Computed values

1. B1 AmP(001) surface, 14.0 Å thin film: LDA density of states N(E) averaged over approximately EF ± 0.2 eV 1.569 states/eV per atom, electron spin polarization in an energy window around EF 98.59 %, highest spin moment of any atom 5.776 μ_B